Computed values

compound & symmetry & method & result \\
\hline
Ni₇Ir₃ & C2/m & r²SCAN & degree of cancellation of the positive thermal expansivity contribution by negative-γ phonon modes at room temperature (r2SCAN meta-GGA) 0.00 %; r2SCAN full-QHA average linear CTE at room temperature 9.9 ×10⁻⁶ K⁻¹ \\
IrTe2 & P-3m1 & r²SCAN+D4 & degree of current spin polarization (negative when minority-spin dominated) 0.00 %; v_F (rms) 6.38 10⁵ m/s; Drude plasma frequency for E ∥ a 5.44 eV; unscreened plasma frequency along b 5.44 eV; ħω_p,c 3.94 eV; minimum directional plasma frequency 3.94 eV \\